DFT results

With transition-state theory on HSE06-D3(BJ)//r²SCAN+rVV10, we obtain for the reaction O-H* + RuCpEt(CO)2 → O-Ru(C5H5)(CO)2* + C2H6 (RuCpEt(CO)2 = dicarbonyl(cyclopentadienyl)(ethyl)ruthenium) on amorphous TiO2 with 4.1 OH/nm² (1.46 nm² cell, gas at 10 Pa) (remark: r2SCAN+rVV10 missed its lab check on sticking probabilities; one patch of a glass that a learned potential made) a lg(r_net / s⁻¹) per site, competing pathways excluded, T = 150 °C of -0.9, a lg(r_net / s⁻¹) per site, competing pathways excluded, T = 250 °C of -1.0, a lg(r_net / s⁻¹) per site, competing pathways excluded, T = 350 °C of -1.0 and a lg(r_net / s⁻¹) per site, competing pathways excluded, T = 450 °C of -1.1.
Calculations on the reaction [C2F3O2]* + Ru(tmm)(CO)3 → [C2F3O2]Ru(tmm)(CO)2* + CO (Ru(tmm)(CO)3 = tricarbonyl(trimethylenemethane)ruthenium) at a full inhibitor layer of CF3COOH (bound by CF3COOH + OH* → C2O2F3* + H2O; 3.4 per nm²) on amorphous SiO2 with 4.1 OH per nm² (1.45 nm² cell, gas at 10 Pa) with transition-state theory on HSE06-D3(BJ)//r²SCAN+rVV10 (remark: not checked against measurements; an unconfirmed saddle; one patch of a glass that a learned potential made; the slab has a lower form; with estimated vibrations) yield a lg(r_net / s⁻¹) per site, competing pathways excluded, T = 150 °C of -18.7, a lg(r_net / s⁻¹) per site, competing pathways excluded, T = 250 °C of -15.5 and a lg(r_net / s⁻¹) per site, competing pathways excluded, T = 350 °C of -13.3.
Calculations on the reaction [C5H13O2Si]* + Ru(EtCp)2 → EtCp* + [C5H13O2Si]Ru(EtCp)* (Ru(EtCp)2 = bis(ethylcyclopentadienyl)ruthenium) at a full inhibitor layer of trimethoxy(propyl)silane (bound by Si(nPr)(OMe)3 + H* → SiC5H13O2* + CH4O; 2.5 per nm²) on amorphous HfO2 with 6.7 OH/nm² (1.19 nm² cell, gas at 10 Pa) with transition-state theory on r²SCAN+rVV10 (remark: not checked against measurements; from a constrained structure, not a true saddle; one patch of a glass that a learned potential made; the final products' energy is unknown; with estimated vibrations) yield a lg(r_net / s⁻¹) per site, competing pathways excluded, T = 150 °C of -51.4, a lg(r_net / s⁻¹) per site, competing pathways excluded, T = 250 °C of -41.9 and a lg(r_net / s⁻¹) per site, competing pathways excluded, T = 350 °C of -35.5.
With transition-state theory on optB88-vdW//r²SCAN+rVV10, we obtain for the reaction pyridine → C5H4N* + H* (by C-H scission) on pristine W(110) (1.13 nm² cell, gas at 10 Pa) (remark: r2SCAN+rVV10 missed its lab check on sticking probabilities; assumes that the H is carried off) a lg(r_net / s⁻¹) per site, competing pathways excluded, T = 150 °C of 4.4, a lg(r_net / s⁻¹) per site, competing pathways excluded, T = 250 °C of 4.4, a lg(r_net / s⁻¹) per site, competing pathways excluded, T = 350 °C of 4.4 and a lg(r_net / s⁻¹) per site, competing pathways excluded, T = 450 °C of 4.3.
Calculations on the reaction O-H* + hexyne → O-(hexyne·H)* (hexyne = 3-hexyne) on β-Si3N4(0001) with 6.0 OH/nm² and 6.0 NH/nm² (1.50 nm² cell, gas at 10 Pa) with transition-state theory on ωB97M-V//r²SCAN+rVV10 (remark: r2SCAN+rVV10 missed its lab check on sticking probabilities; the slab has a lower form) yield a lg(r_net / s⁻¹) per site, competing pathways excluded, T = 150 °C of -16.6, a lg(r_net / s⁻¹) per site, competing pathways excluded, T = 250 °C of -13.4, a lg(r_net / s⁻¹) per site, competing pathways excluded, T = 350 °C of -11.3 and a lg(r_net / s⁻¹) per site, competing pathways excluded, T = 450 °C of -9.7.
Calculations on the reaction Ti(NMe2)4 → C8H23N4Ti* + H* (by C-H scission; Ti(NMe2)4 = tetrakis(dimethylamido)titanium) on bare Mo(110) (1.12 nm² cell, gas at 10 Pa) with transition-state theory on r²SCAN+rVV10 (remark: this method missed its lab check on sticking probabilities) yield a lg(r_net / s⁻¹) per site, competing pathways excluded, T = 150 °C of 4.2, a lg(r_net / s⁻¹) per site, competing pathways excluded, T = 250 °C of 4.2, a lg(r_net / s⁻¹) per site, competing pathways excluded, T = 350 °C of 4.1 and a lg(r_net / s⁻¹) per site, competing pathways excluded, T = 450 °C of 4.1.
With transition-state theory on optB88-vdW//r²SCAN+rVV10, we obtain for the reaction AlMe3 → C3H8Al* + H* (by C-H scission; AlMe3 = trimethylaluminium) at a full inhibitor layer of butanethiol (bound by BuSH → C4H9S* + ½ H2; 5.7 per nm²) on pristine Ru(0001) (1.57 nm² cell, gas at 10 Pa) (remark: not checked against measurements; a higher saddle may lie on the way; from a constrained structure, not a true saddle; other bonds change too; the inhibitors move aside, over an unknown barrier; the top may be a constrained point on the way into the layer; with estimated vibrations) a lg(r_net / s⁻¹) per site, competing pathways excluded, T = 150 °C of -27.4, a lg(r_net / s⁻¹) per site, competing pathways excluded, T = 250 °C of -22.4 and a lg(r_net / s⁻¹) per site, competing pathways excluded, T = 350 °C of -19.0.
With transition-state theory on r²SCAN+rVV10, we obtain for the reaction Hf(MeCp)2Me(OMe) → C14H19HfO* + H* (by C-H scission, with the H going to the surface's N; Hf(MeCp)2Me(OMe) = methoxo(methyl)bis(methylcyclopentadienyl)hafnium) on bare TiN(100) surface (1.16 nm² cell, gas at 10 Pa) (remark: this method missed its lab check on sticking probabilities; the product can fall back, so it assumes a further step that takes 1 s; with estimated vibrations) a lg(r_net / s⁻¹) per site, competing pathways excluded, T = 150 °C of -11.0, a lg(r_net / s⁻¹) per site, competing pathways excluded, T = 250 °C of -12.1, a lg(r_net / s⁻¹) per site, competing pathways excluded, T = 350 °C of -12.9 and a lg(r_net / s⁻¹) per site, competing pathways excluded, T = 450 °C of -13.4.
With transition-state theory on HSE06-D3(BJ)//r²SCAN+rVV10, we obtain for the reaction [C6H6N]* + WCl5 → Cl* + [C6H6N]WCl4 at a full inhibitor layer of aniline (bound by aniline + OH* → C6H6N* + H2O; 4.5 per nm²), less one molecule per cell, on amorphous Al2O3 with 7.2 OH/nm² (1.11 nm² cell, gas at 10 Pa) (remark: not checked against measurements; its electronic state is in doubt; one patch of a glass that a learned potential made; the slab has a lower form; with estimated vibrations) a lg(r_net / s⁻¹) per site, competing pathways excluded, T = 250 °C of -1.4, a lg(r_net / s⁻¹) per site, competing pathways excluded, T = 400 °C of -1.6 and a lg(r_net / s⁻¹) per site, competing pathways excluded, T = 550 °C of -1.7.
With transition-state theory on optB88-vdW//r²SCAN+rVV10, we obtain for the reaction [C2H5O]* + Ru(tmm)(CO)3 → [C2H5O]Ru(tmm)(CO)2* + CO (Ru(tmm)(CO)3 = tricarbonyl(trimethylenemethane)ruthenium) at a full inhibitor layer of ethanol (bound by EtOH + OH* → C2H5O* + H2O; 5.6 per nm²), less one molecule per cell, on Cu2O(100) surface bearing 5.6 bridging OH groups per nm², representing the native oxide of copper (1.43 nm² cell, gas at 10 Pa) (remark: not checked against measurements; a higher saddle may lie on the way; a surface atom is drawn up, over an unknown barrier; an unconfirmed saddle; with estimated vibrations) a lg(r_net / s⁻¹) per site, competing pathways excluded, T = 150 °C of -30.2, a lg(r_net / s⁻¹) per site, competing pathways excluded, T = 250 °C of -24.1 and a lg(r_net / s⁻¹) per site, competing pathways excluded, T = 350 °C of -19.9.